DFT results

According to r²SCAN, Nb2Ru (space group I4/mmm) has a lowest q = 0 optical phonon frequency ν_opt (minus sign if imaginary) of 142.3 cm-1, a 300 K lattice-scattering resistivity in the basal plane of 27.61 μΩ cm, an e-ph resistivity at 300 K (I ∥ c) of 37.11 μΩ cm, an electron-phonon coupling parameter of 0.960 and an electronic mean free path ℓ at 300 K of 3.951 nm.
According to rigid-ion Morse (force field), ordered Sr₀.₅Ca₀.₅O (space group No. 166) (-1.5% isotropic strain within the (112̄0) plane) has a cell volume per atom of 14.9 A^3/atom.
At the r²SCAN level, LiLuNiSn (space group No. 216) (+1% isotropic strain within the (001) plane) shows an energy difference ΔE with respect to the unstrained lattice of 1.861 meV/atom and a mean in-plane stress (negative in compression) of 1.774 GPa.
At the r²SCAN level, Pb₃SnS₄ (space group No. 38) (remark: without LO-TO splitting) shows a highest-frequency Γ mode without LO–TO splitting of 263 cm-1.
At the PET-OMat-S (machine-learned potential) level, Sc₂AuGa₃ (space group No. 156) shows a cell volume per atom of 18.7 A^3/atom.
According to HSE12s, MgIn₂SnN₄ (space group No. 121) has a bulk modulus B of 146 GPa.
At the HSE level, CsRbLi2Br4 (space group Amm2) shows a lattice constant a of 7.798 Å, a unit-cell parameter b of 4.434 Å, a lattice parameter c of 15.59 Å, a mass density of 3.399 g/cm³, a mean distance to the closest neighbouring atom of 2.799 Å and an average distance from Br to its 2 nearest neighbors of 2.551 Å.
According to GLLB-SC, SrMgAsBr (space group No. 129) (at the lattice parameters of BaMgAsBr) has a calculated minimum vertical band gap of 2.836 eV.
At the r²SCAN level, TaPd (space group No. 129) (+1.5% isotropic strain within the (001) plane) shows a lowest q = 0 optical phonon frequency ν_opt (minus sign if imaginary) of 130.1 cm-1.
According to GGA-PBEsol, Sn₅S₂SeTe₂ (space group No. 12) has a cell volume per atom of 27.0 A^3/atom.
According to r²SCAN, Sc₂YAlN₄ (space group No. 156) has an electron effective mass m* of 0.37 m0.
At the HSE level, Co₃Ge (space group No. 221) shows a near-Fermi-level density of states (DOS, window half-width ≈ 0.4 eV) of 0.266 states/eV per atom, a spin polarization near EF of 0.50 % and a highest spin magnetic moment among all atomic sites of 1.798 Bohr magnetons.
At the SevenNet-l3i5 (machine-learned potential) level, Nb₂Mo₂CN₃ (space group No. 6) shows a bulk modulus B of 314 GPa.
According to r²SCAN, ZrAu₃ (space group No. 139) has a mass density of 15.45 g/cm³, a mean distance to the closest neighbouring atom of 2.906 Å, a lattice constant a of 4.383 Å, a lattice parameter c of 7.636 Å and an average Zr-site bond length (12 nearest neighbors) of 2.970 Å.
According to MACE-MPA-0 (machine-learned potential), Cu₂CdSnSSe₃ (space group No. 8) (uniaxial strain ∥ [010]: +1%) (remark: without LO-TO splitting) has a highest-frequency Γ mode without LO–TO splitting of 283 cm-1.
At the WC level, L12 Pt3Ag (space group Pm-3m) shows an average Fermi velocity of 4.218 10⁵ m/s.
According to LDA, Sr2OTe (space group P4/nmm) has a cell volume per atom of 25.5 A^3/atom.
At the AM05 level, Ti₃Nb₂AlRu₆ (space group No. 12) (remark: doubtful: it includes the strain energy of another functional's geometry) shows a ΔH_mix relative to TiNbRu₂ (P4/mmm) and TiAlRu₂ (P4/mmm) of -60.37 meV/atom.
At the HISS level, ordered HgAs₁.₅P₀.₅ (space group No. 7) shows a cell volume per atom of 25.8 A^3/atom.
At the EAM (force field) level, TiAu₄ (space group No. 87) (uniaxial strain ∥ [100]: +1.5%) (remark: without LO-TO splitting) shows a highest-frequency Γ mode without LO–TO splitting of 188 cm-1.
According to GGA-PBEsol, MnCo₂Zn₄ (space group No. 166) has a net magnetic moment μ of 0.56 μB/atom.
At the HSE level, CuV2O6 (space group P-1) (+1% uniaxial strain along [001]) shows a longest center-to-vertex distance in the V coordination polyhedron of 1.982 Å and a mean lateral strain ε_lat of -0.235 %.
At the HSE level, AgBiF4 (space group I41/amd) shows a lowest q = 0 optical phonon frequency ν_opt (minus sign if imaginary) of -50.28 cm-1.
At the SevenNet-0 (machine-learned potential) level, FeNi₂Te₃ (space group No. 167) shows a formation energy from the elements of -0.15 eV per atom.